Simulation summary

ωB97M-V//r2SCAN+rVV10 predicts that butanal adsorbed on bare α-MoO3(010) (coverage 0.77 per nm², intact) has an adsorption energy (negative if bound) of -0.50 eV.
RPBE-D3//r2SCAN+rVV10 predicts that Sn(NMe2)4 adsorbed on amorphous InGaZnO4 with 6.9 OH per nm² (coverage 0.86 per nm², intact) (remark: not checked against measurements; one small patch, and a learned potential made the glass; the surface is metastable, as it has a lower form; at best metastable, as a reacted form is lower in r2SCAN+rVV10) has an adsorption energy (negative if bound) of -1.98 eV.